r2SCAN+rVV10 gives a neutral vacancy on the Cu sublattice (V_Cu) in AgCuZnSnTe4 (I-4) (Cu-rich) a defect formation energy of 0.35 eV.
r2SCAN+rVV10 gives CaPbSe2 (P4/mmm) a formation energy from the elements of -1.49 eV/atom.
RPBE gives a (01-11) slab of Ga2GeSiSb2 (P3m1) (remark: relaxed again to a volume 8% larger than its try's) a RPBE adsorption energy of O of -0.46 eV, a RPBE adsorption energy of CO of -0.56 eV and a RPBE adsorption energy of O relative to that of CO of 0.10 eV.
r2SCAN meta-GGA predicts that the La-Ir-Cu compound La2Ir2Cu (Immm) has a shear modulus of elasticity of 24 GPa and a Young's modulus E of 66 GPa.
DFT (PBEsol) predicts that zirconium tantalum germanide (Zr2TaGe2) (P4/mbm) has a bulk modulus K of 160 GPa.
r2SCAN meta-GGA predicts that thulium antimonide (Tm3Sb) (P42/n) (remark: 4f moments left out; the magnetic order is undecided) has a total magnetic moment per atom of 0.17 Bohr magnetons per atom.
r2SCAN meta-GGA predicts that iron gallium boride (Fe6Ga2B) (Fm-3m) has a shear modulus of elasticity of 30 GPa and a Young's modulus E of 83 GPa.
r2SCANh predicts that PbTe8Se7O32 (P1) has a volume per atom of 16.1 Å3/atom.
r2SCAN meta-GGA gives a (121) slab of zirconium nickel germanide (Zr3Ni4Ge4) (Immm) (no spin) a work function of 4.32 eV.
r2SCAN meta-GGA predicts that yttrium aluminum sulfide (Y2AlS) (Cmcm) has a volume per atom of 23.1 Å3/atom.
r2SCAN meta-GGA gives Cu12AuO4(PO4)3 (Cm) a shear modulus of elasticity of 17 GPa and a Young's modulus E of 48 GPa.
HSE06 hybrid DFT gives scandium indium nitride (ScInN2) (Pna21) a volume per atom of 14.8 Å3/atom.